Simulation summary

Q: What does PBEsol give for GeO8SiSn2 in P2/m, monoclinic?
A: The lattice constant a is 4.543 Å, the lattice constant b is 3.005 Å and the lattice constant c is 9.100 Å.